Calculated properties

Q: What does PBE0-D3(BJ)//ωB97X-D3(BJ) give for the gas-phase dissociative electron attachment e⁻ + PtCl2(cod) → PtCl2⁻ + cod (cod: 1,5-cyclooctadiene) (remark: not checked against measurements)?
A: The thermodynamic threshold energy at 0 K is 0.02 eV.